First-principles data

Calculations on La₂Ti₄O₁₁ (lanthanum titanium oxide) (P2₁) with HSEsol yield a calculated band gap of 3.93 eV.